| Formula | Case | Theory | Remark | O K-edge absorption threshold (taken at a cross-section of 0.25 Mb) [eV] | Center of gravity of the O K-edge absorption from 528 to 548 eV [eV] | Position of the 1st of 3 absorption peaks at the O K edge [eV] | O K-edge photoabsorption peak location (no. 2 of 3) [eV] | Photon energy at the 3rd of 3 O K-edge absorption maxima [eV] |
|---|---|---|---|---|---|---|---|---|
| amorphous InGaZnO4 (cooled at 270 K/ps) | O atom (neighbours Ga at 1.86 Å (which has 5 O), Zn at 1.94 Å (4 O), In at 2.13 Å (5 O); 2.62 Å from the defect) at an O vacancy (charge 0; the missing O was bonded to 2 Ga and 1 Zn; nearest metals Zn at 1.6 Å, Ga at 1.8 Å, Ga at 1.8 Å, Zn at 3.2 Å and In at 3.4 Å), 1 eV broadening, energy scale calibrated to ZnO's measured peak | r²SCAN with a full core hole | such values missed their lab check; a learned potential made the glass | 531.07 | 538.45 | 534.6 | 540.0 | 545.5 |